| Formula | System | Method | Hf-Cl distance (bond that the reaction breaks) [Å] | Hf-Cl Mayer bond order (bond that the reaction breaks) | B-H distance (bond that the reaction breaks) [Å] | B-H Mayer bond order (bond that the reaction breaks) | Hf-H distance (bond that the reaction forms) [Å] | Hf-H Mayer bond order (bond that the reaction forms) |
|---|---|---|---|---|---|---|---|---|
| association complex formed by HfHCl₃ and BH₃ in the gas phase before they exchange ligands to yield HfH₂Cl₂ and BH₂Cl | singlet | ωB97X-D3(BJ) | 2.32 | 1.19 | 1.25 | 0.66 | 2.11 | 0.29 |